DFT results

compound & symmetry & case & experiment & functional & remark & result \\
\hline
Mg$_2$Cd$_2$TeSe$_3$ & C2 & - & - & r2SCAN+rVV10 & - & magnetization M 0.00 μB/atom \\
LT-zirconium molybdate & - & - & - & r2SCAN with the gap of HSE06, with independent particles & - & largest principal value of the long-wavelength refractive index n$_∞$ 1.92; E$_0$ (Wemple-DiDomenico model) 8.0 eV \\
Pt$_5$AgP & P4/mmm & - & - & r2SCAN meta-GGA & - & ΔH$_f$ -0.21 eV/atom \\
CdMnGa₄S₈ & P-4 & - & - & r2SCAN+rVV10 & - & max. atomic moment 4.21 Bohr magnetons; J$_s$ 0.00 T; magnetic energy difference ΔE = E$_{other}$ − E$_{FM}$ (lowest-energy other order) -5 meV per magnetic atom \\
InVO2(SeO3)2 & Pm & - & - & r2SCAN, static, by perturbation theory & - & maximum co-polarised NLO coefficient d in the static limit 14.01 pm/V; static powder d$_{eff}$ 9.02 pm/V \\
Heusler Cu$_2$ZrAl & Fm$\bar{3}$m & - & - & r2SCAN meta-GGA & - & compression modulus 141 GPa \\
SrGa$_2$Br$_6$ & R3 & - & - & a photodiode's simulation (drift-diffusion, with HSE06's gap and AMSET on r2SCAN's bands) & - & bandwidth-efficiency product 0.00 GHz; QE at 355 nm 0.00 % \\
NaRu$_2$O$_4$ & Pnma & - & - & r2SCAN meta-GGA & - & max. atomic moment 0.80 Bohr magnetons; J$_s$ 0.00 T; absolute spin polarisation at the Fermi level 0.00 %; magnetic energy difference ΔE = E$_{other}$ − E$_{FM}$ (lowest-energy other order) -10 meV per magnetic atom \\
Cu2Sb-type manganese aluminum germanide & - & - & - & a learned potential, quasi-harmonic to first order, on a structure that the potential relaxed and DFT didn't & - & α$_c$ (300 K, MLIP) 9.9 ×10⁻⁶ K⁻¹ \\
magnesium aluminate spinel & Fd$\bar{3}$m & - & formation enthalpy = -2288 kJ/mol (spinel, 298 K) & r2SCAN meta-GGA & - & ΔH$_f$ -3.27 eV/atom \\
1T-titanium ditelluride & - & - & - & r2SCAN+D4, with independent particles & - & imaginary refractive index k of the film at 248 nm 1.89; index of refraction of the film at 248 nm 1.55 \\
NbMn3Ni12 & P4/mmm & - & - & r2SCAN meta-GGA & - & ΔH$_f$ -0.21 eV/atom \\
Si$_5$Se$_6$ & R$\bar{3}$m & - & - & r2SCAN+D4 & - & ΔH$_f$ -0.04 eV/atom \\
SrCaZn3 & Cmcm & - & - & phonons alone in r2SCAN, at 300 K & - & r2SCAN electron mean free path at 300 K 5.7 nm \\
LiMn16O32 & Pm & - & - & r2SCAN+U & - & compression modulus 131 GPa \\
Mn$_3$CoSi(210) & P2$_1$3 & - & - & r2SCAN meta-GGA & - & surface energy σ 2.08 J/m2 \\
SrRu2O8 & R-3 & - & - & r2SCAN meta-GGA & - & cell volume per atom 15.9 Å³ per atom \\
Y4PtTe & Pnma & (101) surface & - & r2SCAN meta-GGA & - & work function 3.00 eV \\
Rb$_2$HgSnSe$_4$ & I$\bar{4}$2m & - & - & PBEsol-1/2 & - & direct–fundamental bandgap difference ΔE$_g$ (PBEsol-1/2) 0.02 eV \\
Ca2ZnSi3 & Fmmm & - & - & r2SCAN meta-GGA & - & spin polarization of the current (negative for minority spin) 0.00 %; smallest principal plasma frequency 2.36 eV; maximum plasma frequency over all directions 4.31 eV; ρ$_{0λ}$ 22.5 10⁻¹⁶ Ω m²; (ρλ)_min (best transport axis) 16.8 10⁻¹⁶ Ω m²; ρλ along the worst axis 43.3 10⁻¹⁶ Ω m² \\
ilmenite-type lithium metaarsenate & R$\bar{3}$ & temperature: 300, mass of: Li, mass: 24.3 & - & Boltzmann equation in the hybrid HSE06, with Li's mass set to 24.3 & - & HSE06 Boltzmann-transport mean phonon thermal conductivity at 300 K with mass substitution on one element 13.30 W m-1 K-1; lattice thermal conductivity along the most conductive direction at 300 K from the Boltzmann transport equation (HSE06, atomic mass of one element changed) 18.14 W m-1 K-1; lowest directional κ$_L$ at 300 K from the HSE06 phonon Boltzmann transport equation with one element's mass modified 3.62 W m-1 K-1; ratio of maximum to minimum directional lattice thermal conductivity at 300 K from the Boltzmann transport equation with HSE06 and a modified atomic mass for one element 5.01; directionally averaged lattice thermal conductivity of the isotopically pure crystal at 300 K from the Boltzmann transport equation using HSE06, with an altered atomic mass for one element 13.42 W m-1 K-1; HSE06-BTE average phonon linewidth normalized by frequency at 300 K with mass substitution on one element 2.40 % \\
ThCo$_2$Ga$_3$ & P6/mmm & - & - & r2SCAN, for the best-conducting or the mean polarisation & above a zero of ε1 at 1.37 eV that is too damped to count & lowest plasmon energy (best-conducting or mean polarization) 15.07 eV \\
CaCu2V2O8 & P-1 & - & - & r2SCAN+U & - & max. atomic moment 0.71 Bohr magnetons; J$_s$ 0.00 T; magnetic energy difference ΔE = E$_{other}$ − E$_{FM}$ (lowest-energy other order) -7 meV per magnetic atom \\
KSi3As3 & Pbam & - & - & r2SCAN meta-GGA & - & compression modulus 30 GPa \\
ordered Bi$_2$Te$_{2.5}$S$_{0.5}$ & R$\bar{3}$m & temperature: 600, bands: hse06, carriers: holes, doping: 19 & - & phonons at Γ and the response to a field (r2SCAN+rVV10) & - & static relative permittivity supplied to AMSET 69.7; effective polar phonon frequency in energy units 19 meV \\
calcium orthostannate & Pbam & - & - & Kwant, on bands from HSE06 with spin-orbit coupling & or less, for an indirect gap, without phonons & tunnel diode peak current density J$_P$ -6 log₁₀ of A/cm² \\
chromium selenide bromide & Pmmn & - & - & r2SCAN+rVV10 & - & cell volume per atom 23.6 Å³ per atom \\
cadmium hydroxychloride(10$\bar{1}$1) & P6$_3$mc & - & - & r2SCAN+rVV10 & - & surface energy σ 0.58 J/m2 \\
YRe$_2$ & P6$_3$/mmc & - & - & Ziman's formula (on r2SCAN's electron-phonon coupling, with PBEsol's spin-orbit correction) & - & relative increase in electron-phonon resistivity with temperature at 300 K in r²SCAN (spin-orbit correction included, if any) 0.352 % per K \\
HfAu & P4/nmm & - & - & DFT (PBEsol) & - & cell volume per atom 18.8 Å³ per atom \\
Li$_2$PtO$_2$ & Immm & - & - & HSE06+D3 & - & ΔH$_f$ -1.46 eV/atom \\
CuTi$_4$Se$_8$ & C2/m & - & - & r2SCAN+rVV10 & - & magnetization M 0.00 μB/atom \\